Computed values

| crystal | case | method | remark | highest H vibrational frequency in the harmonic approximation [1/cm] | QTAIM charge of H [e] |
|---|---|---|---|---|---|
| an O vacancy holding one H in amorphous In-Ge oxide (In:Ge = 5:1) | charge +1, with H bonded to In at 1.97 Å, In at 2.06 Å, and 2.67 Å from the nearest O | r²SCAN | a learned potential made the glass; this method's wavenumbers just missed their lab check | 1199 | -0.50 |